r2SCAN predicts that monoclinic La₂NiPt (space group P2₁/m) has a number of 5d electrons per lanthanum atom in filled states of 2.2, a La 5d-band center vs. E_F (occupied states) of -2.31 eV, a number of 4f electrons per lanthanum atom in filled states of 0.2, a La 4f-band center vs. E_F (occupied states) of -2.00 eV, a number of 3d electrons per nickel atom in filled states of 8.9 and a Ni 3d-band center vs. E_F (occupied states) of -1.60 eV. r2SCAN gives RhPt6Cu (space group P4/mmm) a number of 4d electrons per rhodium atom in filled states of 8.2, a Rh 4d-band center vs. E_F (occupied states) of -2.81 eV, a number of 5d electrons per platinum atom in filled states of 8.9, a Pt 5d-band center vs. E_F (occupied states) of -3.53 eV, a number of 3d electrons per copper atom in filled states of 9.7 and a Cu 3d-band center vs. E_F (occupied states) of -2.25 eV. r2SCAN+rVV10 gives tetragonal TlSn₂Cl₅ (space group I4/mcm) a number of 3p electrons per chlorine atom in filled states of 5.4 and a barycentre of the filled part of the Cl 3p band referenced to the valence band edge E_v of -2.29 eV. r2SCAN predicts that tetragonal W₂MnFe₅B₂ (space group P4/mbm) has a number of 5d electrons per tungsten atom in filled states of 4.9, a W 5d-band center vs. E_F (occupied states) of -3.39 eV, a number of 3d electrons per manganese atom in filled states of 5.8, a Mn 3d-band center vs. E_F (occupied states) of -2.20 eV, a number of 3d electrons per iron atom in filled states of 6.8 and a Fe 3d-band center vs. E_F (occupied states) of -2.46 eV. r2SCAN gives tetragonal Ni₁₂Al₃Si (space group P4/mmm) a number of 3d electrons per nickel atom in filled states of 8.9, a Ni 3d-band center vs. E_F (occupied states) of -2.11 eV, a number of 3p electrons per aluminum atom in filled states of 2.4, an Al 3p-band center vs. E_F (occupied states) of -4.38 eV, a number of 3p electrons per silicon atom in filled states of 3.0 and a Si 3p-band center vs. E_F (occupied states) of -5.12 eV. r2SCAN+rVV10 gives hexagonal CeUH₂Cl₄ (space group P6̄m2) a number of 5f electrons per uranium atom in filled states of 3.2, a barycentre of the filled part of the U 5f band referenced to the valence band edge E_v of -0.38 eV, a number of 1s electrons per hydrogen atom in filled states of 1.1, a barycentre of the filled part of the H 1s band referenced to the valence band edge E_v of -4.35 eV, a number of 3p electrons per chlorine atom in filled states of 5.3 and a barycentre of the filled part of the Cl 3p band referenced to the valence band edge E_v of -5.21 eV. r2SCAN predicts that rhombohedral La₂RuAl₃ (space group R3̄m) has a number of 3p electrons per aluminum atom in filled states of 2.0 and an Al 3p-band center vs. E_F (occupied states) of -2.59 eV. r2SCAN gives monoclinic LaSeS (space group P2₁/c) a number of 5d electrons per lanthanum atom in filled states of 1.7, a number of 4f electrons per lanthanum atom in filled states of 0.2, a barycentre of the filled part of the La 4f band referenced to the valence band edge E_v of -2.40 eV, a number of 4p electrons per selenium atom in filled states of 4.2, a barycentre of the filled part of the Se 4p band referenced to the valence band edge E_v of -3.39 eV and a number of 3p electrons per sulfur atom in filled states of 4.7.